Crystal & Symmetry & Case & Functional & Remark & Result & measured \\
\hline
monoclinic SrGa₄O₇ & C2/c & P substitutional on O (site 1 of 4), site fraction 1/14 & WC & doubtful & M_tot per cell 0.500 Bohr magnetons; maximum local spin moment 0.296 Bohr magnetons & - \\
BaVS2O8 & R-3 & Cr substituting for V, 1 in 4 & DD-RSH-CAM & - & calculated HOMO-LUMO gap 7.428 eV; M_tot per cell 13 Bohr magnetons; maximum local spin moment 3.488 Bohr magnetons & - \\
tetragonal AgZn₂AlO₄ & I4̄2m & F substitutional on O, site fraction 1/20 & r2SCAN+D3(BJ)-ATM & - & calculated widest gap in the density of states around EF 0.704 eV; calculated HOMO-LUMO gap 0.000 eV & - \\
Mg₃Pd & - & (112̄0) surface slab, approximately 12 Å thick, with Li on the outermost Mg sites & DFT-PBEsol & doubtful & N(E) within ~0.2 eV of EF 0.422 states/eV per atom & - \\
tetragonal AcSbOSe₂ & P4/nmm & freestanding sheet, number of layers: 1 & r2SCAN+D3(BJ) & - & cleavage energy Ecl 0.53 J/m² & - \\
orthorhombic Ag₃VTe₄ & Pmn2₁ & Ta substitutional on vanadium, site fraction 1/4 & HSEsol & - & calculated widest gap in the density of states around EF 0.795 eV; calculated HOMO-LUMO gap 0.795 eV & - \\
tetragonal NaAlSe₂ & I4̄2d & - & rev-vdW-DF2 & - & electron band mass 0.22 m0 & - \\
orthorhombic Al₃PAs₂(010) surface & Imm2 & slab thickness = 6.0 Å & DFT-r2SCAN & - & ionization potential (IP) 5.77 eV & - \\
triclinic La₃Ga₃Al & P1̄ & neutral La vacancy (next to 2 Al, 6 Ga and 4 La), cell size N_atoms = 28 & DFT-HSE06 & - & N(E) within ~0.4 eV of EF 0.486 states/eV per atom & - \\
hexagonal Mg₃Zr₄ & P6₃/m & Sn substitutional on Mg, site fraction 1/12 & PET-OMat-S (machine-learned potential) & - & substitutional energy -1.05 eV & - \\
tetragonal PtS (platinum monosulfide) & P4₂/mmc & Ge substitutional on S, site fraction 1/16 & DD-r2SCANH & doubtful: the moment doesn't fit the electron count, so bands are partly filled on this k-mesh & calculated widest gap in the density of states around EF 0.552 eV; calculated HOMO-LUMO gap 0.000 eV; M_tot per cell 1 Bohr magnetons; maximum local spin moment 0.120 Bohr magnetons & undoped PtS (P42/mmc): band gap = 0.64 eV (thermal gap) \\
rhombohedral NiGaF₆ & R3̄ & - & PET-OMat-S (machine-learned potential) & without LO-TO splitting & maximum zone-center phonon frequency (no LO-TO splitting) 641 cm-1 & - \\
monoclinic ordered AlAs₀.₆Sb₀.₄ & Cm & Te substitutional on Sb (site 1 of 2), site fraction 1/6 & vdW-DF-C09 & doubtful: it includes the strain energy of another functional's geometry & substitutional energy 0.46 eV & - \\
tetragonal Ca₄FeO₅ & I4/m & - & PBEsol+DMFT & - & calculated VBM–CBM gap 3.52 eV & - \\
Ta4Ti3VFe4 & P2/m & - & DFT-r2SCAN & doubtful & total magnetic moment per atom 0.38 Bohr magnetons per atom & - \\
monoclinic PdCuBr₆ & C2/m & freestanding sheet, number of layers: 1 & HSE12 & - & total magnetic moment per atom 0.12 Bohr magnetons per atom & - \\
monoclinic In₇GaP₇As & Pm & neutral In vacancy (site 4 of 7), 32-atom supercell, referenced to the pure elements & DFT (LDA) & doubtful: it includes the strain energy of another functional's geometry & formation energy 3.76 eV & - \\
monoclinic HfPtS₃Se & Pm & freestanding sheet, number of layers: 1 & MS-PBEl & - & reciprocal of the direction-averaged inverse hole effective mass 0.765 m0 & - \\
MgVO2 & C2/m & Sr substituting for Mg, 1 in 8 & DFT-PBEsol & - & substitutional energy 1.56 eV & - \\
tetragonal AgCl (silver(I) chloride) & P4₂/mnm & (100) surface, slab thickness = 3.5 Å & HSE12 & - & E_vac − E_CBM 2.87 eV & AgCl (Fm-3m): electron affinity = 3 eV \\
rhombohedral Sc₄RhNi₂(0001) surface & R3̄m & slab thickness = 21.6 Å & DFT-r2SCAN & - & work function 2.65 eV & - \\
trigonal Na₂ThF₆(112̄0) surface & P3̄1m & slab thickness = 8.4 Å & DFT-r2SCAN & - & ionization potential (IP) 7.59 eV & - \\
rhombohedral Hf₂TaAlC₃ & R3m & - & optB86b-vdW & - & N(E) within ~0.4 eV of EF 0.362 states/eV per atom & - \\
LiCoPO4 & C2/c & neutral P-on-Li antisite, 42-atom cell & DFT-PBEsol & - & M_tot per cell 16 Bohr magnetons; maximum local spin moment 2.497 Bohr magnetons & - \\